[MGGAC] TaW3Ru2 in Cmmm, on the lattice of TaW3Ag2: DOS within ~0.2 eV of EF = 1.190 states/eV per atom
[rVV10] A15 V3Ga: DOS within ~0.2 eV of EF = 1.871 states/eV per atom
[hybrid DFT (HSE06)] Mg2LuAg in F-43m: DOS within ~0.2 eV of EF = 0.455 states/eV per atom, mean carrier speed at the Fermi energy = 6.220 10⁵ m/s
[DFT (LDA)] La2AgCu in Amm2: DOS within ~0.2 eV of EF = 0.909 states/eV per atom, mean carrier speed at the Fermi energy = 2.801 10⁵ m/s